DFT results

Crystal & Space group & Functional & Result \\
\hline
Tl2ThTe3 & Pnma & r2SCAN+rVV10 & rigidity modulus 13 GPa; Young's modulus 34 GPa \\
Gd2FeN3(001) surface & Immm & r²SCAN & surface energy γ 1.38 J/m^2 \\